First-principles data

Task: estimate the B3LYP-D4/C-PCM result for the first transition state in the aqueous cleavage of the Si-O bond of Si(OSiH3)2(O⁻)-OSiH3 (a cluster model of SiO2 in an alkali) by HF2⁻ (3 further explicit waters, etchant at 1 mol/L, associative path; at this point: Si-F forms) (remark: continuum solvation is poor at so high a charge).
Answer: Si-O distance (bond to the leaving group) 1.645 Å, magnitude of the imaginary frequency 144 cm-1, Si-F distance (forming bond) 2.184 Å and angle between the forming bond and the bond to the leaving group 81 degrees

Q: What does B3LYP-D4/C-PCM give for the transition state in the aqueous cleavage of the Si-O bond of Si(C2H5)(CH3)2-OSiH3 (a cluster model of a silylated oxide or low-k film) by HF with H3O⁺ (3 further explicit waters, etchant at 1 mol/L, its parts already together, direct path with no adduct; at this point: Si-F forms, Si-O breaks and 3 H transfers)?
A: The Si-O distance (bond to the leaving group) is 1.911 Å, the magnitude of the imaginary frequency is 254 cm-1, the Si-F distance (forming bond) is 2.199 Å and the angle between the forming bond and the bond to the leaving group is 179 degrees.

Task: estimate the B3LYP-D4/C-PCM result for the first intermediate in the aqueous cleavage of the Si-O bond of Si(OSiH3)2F-OSiH3 (a cluster model of SiO2) by NH2OH (by its O) (3 further explicit waters, etchant at 1 mol/L, associative path; at this point: adduct).
Answer: Si-O distance (bond to the leaving group) 1.656 Å

Task: estimate the B3LYP-D4/C-PCM result for Si(OH)2F-OSi(OH)3 (SiO2 cluster model) + F⁻ at TS1 of aqueous Si-O bond cleavage (4 further explicit waters, etchant at 1 mol/L, associative path; at this point: Si-F forms).
Answer: Si-O distance (bond to the leaving group) 1.622 Å, magnitude of the imaginary frequency 189 cm-1, Si-F distance (forming bond) 2.296 Å and angle between the forming bond and the bond to the leaving group 85 degrees

Task: estimate the B3LYP-D4/C-PCM result for TS2 for aqueous Si–O hydrolysis of SiF3-OSi(OH)3 (SiO2 cluster model) by H2O (2 further explicit waters, in pure water, associative path; at this point: H transfer).
Answer: Si-O distance (bond to the leaving group) 1.663 Å and magnitude of the imaginary frequency 338 cm-1

Task: estimate the B3LYP-D4/C-PCM result for aqueous SiF-O at a corner of the prism Si6O9, on the edge between its two triangles, whose other corners bear H (pre-attack state, target bond denoted by the dash).
Answer: Si-O distance (bond to the leaving group) 1.616 Å

Q: What does B3LYP-D4/C-PCM give for TS3 for Si–O cleavage by HF in the SiO2 cluster model Si(OH)3-OSi(OH)2F in aqueous solution (3 further explicit waters, etchant at 1 mol/L, associative path; at this point: Si-O breaks)?
A: The Si-O distance (bond to the leaving group) is 2.220 Å and the magnitude of the imaginary frequency is 130 cm-1.

Task: estimate the B3LYP-D4/C-PCM result for the second transition state in the aqueous cleavage of the Si-O bond of Si(OH)3-OAs(OH)2 (a cluster model of arsenic-doped oxide) by OH⁻ with N(CH3)4⁺ (3 further explicit waters, etchant at 1 mol/L, its parts already together, associative path; at this point: Si-O breaks).
Answer: Si-O distance (bond to the leaving group) 2.253 Å and magnitude of the imaginary frequency 196 cm-1

Task: estimate the B3LYP-D4/C-PCM result for the first transition state in the aqueous cleavage of the Si-O bond of Si(OH)2F-OH by water (3 further explicit waters, in pure water, associative path; at this point: Si-O forms).
Answer: Si-O distance (bond to the leaving group) 1.646 Å, magnitude of the imaginary frequency 118 cm-1, Si-O distance (forming bond) 2.307 Å and angle between the forming bond and the bond to the leaving group 82 degrees

Q: What does B3LYP-D4/C-PCM give for the second transition state in the aqueous cleavage of the Si-O bond of SiF3-OSi(OH)3 (a cluster model of SiO2) by acid hydrolysis with H3O⁺ (4 further explicit waters, etchant at 1 mol/L, associative path; at this point: H transfer)?
A: The Si-O distance (bond to the leaving group) is 1.642 Å and the magnitude of the imaginary frequency is 480 cm-1.

Q: What does B3LYP-D4/C-PCM give for the second transition state in the aqueous cleavage of the Si-O bond of Si-OH at a corner of the cage Si4O6, whose other corners bear H (a cluster model of SiO2) by acid hydrolysis with H3O⁺ (3 further explicit waters, etchant at 1 mol/L, associative path; at this point: H transfer)?
A: The Si-O distance (bond to the leaving group) is 1.711 Å and the magnitude of the imaginary frequency is 301 cm-1.

Q: What does B3LYP-D4/C-PCM give for the third transition state in the aqueous cleavage of the Si-O bond of SiF3-OHf(OH)3 (a cluster model of a silicate of Hf) by HF with H3O⁺ (3 further explicit waters, etchant at 1 mol/L, its parts already together, associative path; at this point: Si-O forms)?
A: The Si-O distance (bond to the leaving group) is 1.725 Å, the magnitude of the imaginary frequency is 83 cm-1, the Si-O distance (forming bond) is 2.909 Å and the angle between the forming bond and the bond to the leaving group is 72 degrees.